DFT results

* TiMo (#67): r2SCAN+rVV10 E<sub>form</sub> 0.00 eV/atom
* TiRuO4 (P21/c): r2SCAN+U E<sub>form</sub> -2.26 eV/atom
* LaPd<sub>2</sub>Ga<sub>3</sub> (#191): r²SCAN E<sub>form</sub> -0.80 eV/atom
* Rb<sub>3</sub>Sb<sub>7</sub> (#148): r2SCAN+rVV10 E<sub>form</sub> -0.30 eV/atom